Computed values

[r2SCAN+rVV10 with HSE06 band edges] R3c bismuth ferrite (112̄0) on P4₂/mnm tin dioxide (100), lattice match 2: barrier height for holes going from the film to the substrate = 0.869 eV, barrier height for electrons going from the substrate to the film = 1.40 eV
[r2SCAN+rVV10 with HSE06 band edges] P-3m1 CaCd2Sb2(0001) on Fd-3m Ge(111): barrier height for holes going from the film to the substrate = 0.0969 eV, barrier height for electrons going from the substrate to the film = 0.00516 eV